Computed values

amorphous HfO2 bearing 6.7 OH groups per square nanometer, surface O atom (bonded to H and Hf, and to Ta of the adsorbate; donating an H bond to O; level with the adsorbate-free surface's top heavy atom) beside the adsorbed product of the step O-H* + Ta(NMe2)5 → O-Ta(NMe2)4* + HNMe2, areal coverage of 0.84 per square nanometer | r2SCAN+rVV10 (remark: one small patch, and a learned potential made the glass; the product may have lower forms) | d(O–H): 1.00 angstrom | d(O–Hf): 2.14 angstrom | distance from surface O to the bonded Ta atom of the adsorbate: 2.12 angstrom | r(H···O) as hydrogen-bond donor: 1.62 angstrom
α-Al2O3 (0001) (hydroxylated, bridging OH: 15.3 nm⁻²), surface O atom (bonded to H and 2 Al, and to Ta of the adsorbate; donating 2 H bonds to O; 0.2 Å above the adsorbate-free surface's top heavy atom) beside intact adsorbed Ta(NtBu)(NMe2)3, areal coverage of 0.73 per square nanometer | r2SCAN+rVV10 | d(O–H): 0.98 angstrom | shortest O–Al bond length: 1.88 angstrom | longest O-Al bond distance: 2.11 angstrom | distance from surface O to the bonded Ta atom of the adsorbate: 2.60 angstrom | shortest donated H-bond distance d(H···O): 2.03 angstrom